Crystal; Method; Shortest Bi–neighbor distance in the first coordination shell [Å]; Maximum first-shell Bi–neighbour separation r_max [Å]
beta-bismuth tetratitanate; HSE; 2.125; 2.445
monoclinic Ba₂BiTaO₆; r²SCAN; 2.343; 2.346